Computed values

When amorphous N38Si32C30 at 3.120 g/cm³ is calculated with r²SCAN with HSE06's shift (remark: a learned potential made the glass; this method failed a lab check: refractive index), the refractive index at 633 nm is 2.396.